the reactant complex of the gas-phase oxidative addition MoCp(CO)(NO) + Si2H6 → Mo(SiH3)2Cp(CO)(NO) (singlet spin state) was studied in ωB97M-V//ωB97X-D3(BJ) (ωB97X-V for some structures) (remark: not checked against measurements), where its enthalpy relative to the separated reactants at 298 K equals -156.9 kJ/mol.

the gas-phase reaction BHEt2 → BHEt + Et was studied in a collision-limit estimate on PBE0-D3(BJ) (remark: not checked against measurements), where its log10 k∞ (s⁻¹), upper bound, 200 °C equals -24.9, its log10 k∞ (s⁻¹), upper bound, 300 °C equals -17.0 and its log10 k∞ (s⁻¹), upper bound, 400 °C equals -11.5.

Within HSE06 on r2SCAN+rVV10 geometries, tetragonal HfO₂:Ce (P42/nmc, Ce at 6.25% of cations) (coherent with the (111) plane of the polar phase at -1% biaxial strain, in its own most stable orientation, one SQS supercell (Hf₃₀Ce₂O₆₄)) (remark: the same calculation in r2SCAN+rVV10 missed its lab check; the tetragonal cell is distorted, and is tetragonal only on average) is found to have an energy above the polar Pca2_1 film of 29.8 meV per formula unit.

the gas-phase dissociation AuCl(CNMe) → AuCl + CNMe (CNMe: methyl isocyanide) was studied in CCSD(T)//ωB97X-D3(BJ) (remark: not checked against measurements), where its bond dissociation energy at 0 K equals 2.82 eV.

CoIn₃ (P4₂/mnm) (crystal structure from r2SCAN) was studied in LAK, where its areal ballistic conductance for transport normal to the (001) plane equals 0.195 ×10¹⁵ S/m², its areal ballistic conductance for transport normal to the (100) plane equals 0.175 ×10¹⁵ S/m², its areal ballistic conductance for transport normal to the (110) plane equals 0.166 ×10¹⁵ S/m², its areal ballistic conductance for transport normal to the (101) plane equals 0.177 ×10¹⁵ S/m² and its areal ballistic conductance for transport normal to the (111) plane equals 0.176 ×10¹⁵ S/m².

A Cl atom (bonded to Si of the surface; one of 3 alike) of reacted GaCl3 (split into Ga (on Si) and 3 × Cl (on Si)) on bare Si(100), with buckled dimers (p(2×2)) (coverage 0.85 per nm²) was studied in r2SCAN on r2SCAN+rVV10 geometries (remark: other products may be lower), where its Cl Bader charge (ground state) equals -0.76 e, its Bader charge on core-ionised Cl, counting the hole's positive charge equals -0.05 e, its Bader electrons gained by the adsorbate upon core-hole creation (overestimates the charge transfer) equals 0.22 and its initial-state ΔBE(Cl 2p3/2) range across like atoms (max − min) equals 0.29 eV.

The initial uptake of tricarbonyl(1,3-cyclohexadiene)ruthenium after the inhibitor acetylacetone (enol) (100 Pa; a full layer wherever it stays) on bare TiN(100) vs. amorphous SiO₂ (4.1 OH nm⁻²) (precursor pressure at the surface 10 Pa) was studied in transition-state theory on rev-vdW-DF2//r2SCAN+rVV10 (no better than guessing on published processes) (remark: this method missed its lab check on sticking probabilities; first steps on ideal surfaces, not a film's selectivity; one patch of a glass that a learned potential made; the limits are for a further step that takes 1 s or no time; the slab has a lower form; this approach missed its lab check on selectivity; uptake on SiO2 may be too low; uptake on TiN(100) may be too low), where its lower bound on log10 of the TiN(100):SiO₂ uptake-rate ratio at 150 °C equals -38.6, its lower bound on log10 of the TiN(100):SiO₂ uptake-rate ratio at 250 °C equals -31.4, its lower bound on log10 of the TiN(100):SiO₂ uptake-rate ratio at 350 °C equals -26.6, its upper limit of log10 of the uptake rate on TiN(100) over that on SiO₂ at 150 °C equals -29.2, its upper limit of log10 of the uptake rate on TiN(100) over that on SiO₂ at 250 °C equals -22.1 and its upper limit of log10 of the uptake rate on TiN(100) over that on SiO₂ at 350 °C equals -18.9.

Si₂Cl₆* → SiCl₂SiCl₃* + Cl* on the Si-terminated (10-11) surface of hexagonal MoSi₂ was studied in harmonic transition-state theory on RPBE//rev-vdW-DF2, where its 300 °C reverse rate constant per site at unit coverages, log10(k/s⁻¹) equals 1.8 and its log10 of the reaction probability per incident gas molecule at 300 °C equals -18.3.

CH₃C(CH₂)NC(CH₃)NC(CH₂)CH₂ adsorbed on δ-Ni₂Si(100) (b < a < c setting) with Ni termination was studied in rev-vdW-DF2, where its q_Bader(ads) equals -1.03 e, its work-function difference between the surface with and without the adsorbate, one adsorbate per 1.57 nm² equals -0.94 eV and its largest harmonic frequency of the adsorbed species equals 3123 1/cm.

Within r²SCAN, a Ga atom (bonded to 4 O at 1.81 to 1.99 Å) in amorphous Ga-Zn-O with Ga:Zn = 1:2 (quenched sample no. 2, free of defects) (remark: such values missed their lab check; a learned potential made the glass) is found to have a ⁷¹Ga C_Q of 27.8 MHz and an electric field gradient asymmetry parameter of 0.47.

Within r2SCAN+rVV10, a free-standing rutile (P42/mnm) SnO₂(101) slab with 6 cation layers (double-sided HCl adsorption, 1 per side per 27 Å² cell) (remark: not checked against measurements) is found to have a cation interlayer relaxation Δd_1,2 vs. bulk (counted from the surface inward, top and bottom averaged) of -0.6 %, a cation interlayer relaxation Δd_2,3 vs. bulk (counted from the surface inward, top and bottom averaged) of 0.2 % and a cation interlayer relaxation Δd_3,4 vs. bulk (counted from the surface inward, top and bottom averaged) of -0.1 %.

the transition state of the gas-phase abstraction Ru(cymene)(chd) + H → Ru(cyclo[C(CH(CH3)2)CHCHC(CH2)CHCH])(chd) + H2 (doublet path; chd: 1,3-cyclohexadiene, cymene: p-cymene) was studied in ωB97X-D3(BJ), where its interatomic distance R(C-H) of the cleaving bond equals 1.31 Å, its Mayer bond order (MBO) of the C–H bond being broken equals 0.53, its d(H–H) of the forming bond equals 0.98 Å and its Mayer bond-order index for the developing H-H bond equals 0.46.

B adsorbed on Al(111) (2.0 B/nm², most stable site) was studied in RPBE on rescaled rev-vdW-DF2 geometries (remark: the same calculation in rev-vdW-DF2 missed its lab check on pure metals; a whole plane shifted sideways, so it may depend on the slab's size), where its Ead of B with μ_B = E(BH₃) − (3/2) E(H₂) (gas-phase molecules, negative if exothermic) equals 0.48 eV.

Within r2SCAN+rVV10, a neutral Si atom on Ga's site in bare GaAs(111)B-(2×2) (surface supercell of 1.66 nm²) is found to have a mean length of the Si atom's bonds to the host (in the fourth atomic layer) of 2.39 Å and a mean bond length ⟨d(Si–host)⟩ for Si at a site in the 6th atomic layer of 2.38 Å.

Al(CH3)2Cl adsorbed on Al-terminated Al3Ta(110) was studied in optB88-vdW//rev-vdW-DF2 (remark: the same calculation in rev-vdW-DF2 missed its lab check), where its adsorption energy, with more negative values meaning stronger binding equals -1.48 eV and its ΔEf [Al(s), CH₄(g), HCl(g), H₂(g) reference] equals -1.55 eV.

The reaction SiHCl3(g) → SiHCl2* + Cl* (dissociative adsorption) at the two atoms of one dimer (bare Ge and bare Ge) on otherwise hydrogen-covered Si₀.₇₅Ge₀.₂₅(001)-(2×1) surface, epitaxially strained to the Si lattice parameter (−1.0%) (surface supercell of 2.36 nm²) was studied in r2SCAN+rVV10 (remark: one random arrangement of the alloy), where its Si-Ge internuclear distance across the new bond in the optimized product structure equals 2.37 Å and its Cl-Ge internuclear distance across the new bond in the optimized product structure equals 2.19 Å.

Bis(ethylcyclopentadienyl)ruthenium adsorbed on a full inhibitor layer of 1,2,4-triazole (bound by triazole + NH2* → C2H2N3* + NH3; 3.4 per nm²), less one molecule per cell, on non-crystalline Si₃N₄ with 4.3 surface NH₂ and 4.3 surface NH per square nanometer (cell footprint 1.16 nm², gas pressure set to 10 Pa) was studied in transition-state theory on optB88-vdW//r2SCAN+rVV10 (remark: not checked against measurements; one patch of a glass that a learned potential made; the slab has a lower form; with estimated vibrations), where its log₁₀ of the equilibrium fractional surface coverage of the undissociated molecule at 250 °C, reactions excluded equals -2.1.

A C atom (in C4F5; bonded to 2 F and C, and to Si of the surface) of reacted hexafluorobutadiene (split into C4F5 (on Ni and Si) and F (on Si)) on bare (010) surface of NiSi (space group Pnma, b < a and b < c) (surface coverage 0.89 nm⁻²) was studied in r2SCAN on r2SCAN+rVV10 geometries (remark: the thin slab distorts; the surface is metastable, as it has a lower form; other products may be lower), where its C Bader charge (ground state) equals 0.55 e, its Bader charge on core-ionised C, counting the hole's positive charge equals 0.00 e and its Bader electrons gained by the adsorbate upon core-hole creation (overestimates the charge transfer) equals 0.61.

Within LAK on r2SCAN geometries, an O atom (bonded to 2 In and 1 Zn at 1.89 to 2.04 Å) in non-crystalline InGaZnO₄ formed by cooling at 3 kelvin per picosecond (quenched sample no. 1, free of defects) (remark: such values missed their lab check; a learned potential made the glass) is found to have an oxygen-17 quadrupolar coupling C_Q of 5.32 MHz.

The reaction Mg(acac)2* → Mg vacancy + Mg(acac)2(g) at a top Mg atom (originally bonded to 5 F) on MgF2(110) (1.58 nm² cell) was studied in HSE06-D3(BJ)//r2SCAN+rVV10 (remark: not checked against measurements; a state may be metastable), where its energy required for desorption of the etch product equals 4.55 eV.

Within GGA-PBEsol, vacancy-compensated Sb-doped ZrO₂ in the antipolar Pbca structure, 12.5% Sb on cation sites, 3.12% V_O on O sites (zero stress, one Zr₂₈Sb₄O₆₂ special quasirandom structure (SQS)) (remark: not checked against measurements) is found to have a calculated band-gap energy (counting any defect levels) of 2.13 eV.

An Al atom (in C4H10Al; bonded to 2 C, and to Ge of the surface) of reacted AlEt3 (split into C4H10Al (on Ge) and C2H5 (on Si)) on Si₀.₅Ge₀.₅(100)-(2×1):H with one H per dimer atom (surface coverage 0.82 nm⁻²) was studied in r2SCAN on r2SCAN+rVV10 geometries (remark: one random arrangement of the alloy; other products may be lower), where its Al Bader charge (ground state) equals 2.14 e, its Bader charge on core-ionised Al, counting the hole's positive charge equals 1.60 e and its Bader electrons gained by the adsorbate upon core-hole creation (overestimates the charge transfer) equals 0.89.

Within r2SCAN+rVV10, the reaction Y-O + HF → Y-F + H-O of one molecule with one Y-O bond in amorphous phase of Y₂Si₂O₇ (at one 2.22 Å bond picked as typical, with the attacked Y bonded to 7 O, and the leaving O to 1 Si and 2 Y at angles of 100° and 131° to the bond, in the product) (remark: a learned potential made the glass; other bonds change too; the molecule falls apart with no barrier; the attacked bond doesn't fully break) is found to have an Y···O separation of the attacked centre and the leaving atom of 2.50 Å, a distance between the attacked Y and the F of the molecule of 2.14 Å, a d(F_molecule–H_transferred) of 3.34 Å and a leaving O–transferred H separation of 1.00 Å.

Within ωB97M-V/SMD//B3LYP-D4, the first transition state in the aqueous cleavage of the Si-O bond of Si(OH)3-OPO(OH)2 (a cluster model of phosphosilicate glass) by H3PO4 (3 further explicit waters, etchant at 1 mol/L, associative path; at this point: Si-O forms) is found to have a Wiberg bond index (WBI) for the Si-O bond to the departing group of 0.63, a net atomic charge of the silicon centre from intrinsic atomic orbitals of 1.92 e, a partial charge on the leaving oxygen from intrinsic atomic orbital analysis of -0.97 e and a WBI(Si–O, forming) of 0.25.